Computed values

TiVC2 (space group P4/mmm); SevenNet-l3i5 (machine-learned potential); energy relative to the R-3m order: 48.25 meV/atom
Pb2SeTe (space group C2/m), P2/m configuration, 50% heteroatomic pairs; LDA (remark: doubtful: it includes the strain energy of another functional's geometry); energy relative to the R-3m order: 0.015 meV/atom
AgIn (space group Imma); GGA-PBE (remark: doubtful: it includes the strain energy of another functional's geometry); energy relative to the R-3m order: 0.343 meV/atom
HfZrC2 (space group P4/mmm); RPBE (remark: doubtful: it includes the strain energy of another functional's geometry); energy relative to the R-3m order: -0.034 meV/atom
SnGeTe2 (space group Fd-3m); GGA-PBEsol; energy relative to the R-3m order: 0.080 meV/atom
CaMgS2 (space group Fd-3m); LDA (remark: doubtful: it includes the strain energy of another functional's geometry); energy relative to the R-3m order: 0.179 meV/atom
MnNiS2 (space group P4/mmm); MACE-MPA-0 (machine-learned potential); energy relative to the R-3m order: -10.43 meV/atom